According to DFT (PBEsol), Sr2NiCuP2 (space group Amm2) (remark: doubtful) has a density of states within about 0.4 eV of the Fermi level of 0.402 states/eV per atom.
According to r2SCAN-L, BaAgSO (space group Pmmm) has a density of states within about 0.4 eV of the Fermi level of 0.467 states/eV per atom.
According to DFT (PBEsol), Ag10PtAu (space group Fmmm) (+1.5% biaxial strain in the (100) plane) has a density of states within about 0.4 eV of the Fermi level of 0.284 states/eV per atom, an energy relative to the unstrained cell of 4.340 meV/atom and a mean in-plane stress, positive in tension of 2.868 GPa.
According to WC, Zr3Ir6Fe2Co (space group C2/m) has a density of states within about 0.4 eV of the Fermi level of 0.973 states/eV per atom, a spin polarisation near the Fermi level of -22.61 % and a largest spin moment on one atom of 1.957 μB.